First-principles data

bare alpha-quartz SiO₂ (0001) with a siloxane (Si–O–Si) bridged termination, Al atom (bonded to 2 C and Cl, and to O of the surface) of intact adsorbed AlMe2Cl, surface coverage 0.70 nm⁻² | HSE06 ΔSCF on r2SCAN+rVV10 geometries (remark: its lab check passed, but had no case like this; its calibration, in a metal, may not carry over) | core-level Al 2p3/2 binding energy (from the vacuum level of the adsorbate-free surface, calibrated to one measured line) 79.00 eV
bare Al(111) slab, Al atom (in CH3Al; bonded to C, and to 3 Al of the surface) of the adsorbed product of the step AlMe2* → AlMe* + Me* (earlier: AlMe3 monomer dissociates at its bond to Me), surface coverage 0.91 nm⁻² | r2SCAN ΔSCF on r2SCAN+rVV10 geometries (remark: its lab check passed, but had no case like this; the product may have lower forms) | core-level Al 2p3/2 binding energy (from the Fermi level, calibrated to one measured line) 72.43 eV | core-level Al 2p3/2 binding-energy shift (relative to the substrate's own line) -0.22 eV | initial-state part of the Al 2p3/2 shift (relative to the substrate's own line) -0.20 eV | final-state (screening) part of the Al 2p3/2 shift (relative to the substrate's own line) -0.02 eV
hydroxylated α-Al2O3(1-102), with 4.1 terminal OH and 4.1 bridging OH per nm², surface Al atom (bonded to 5 O, and to O of the adsorbate; 1.6 Å below the adsorbate-free surface's top heavy atom; one of 2 alike) beside reacted acetylacetone (enol) (split into C5H7O2 (on Al) and H (on O)), coverage 0.82 per nm² | HSE06 ΔSCF on r2SCAN+rVV10 geometries (remark: its calibration, in a metal, may not carry over; other products may be lower) | core-level Al 2p3/2 binding energy (from the vacuum level of the adsorbate-free surface, calibrated to one measured line) 79.45 eV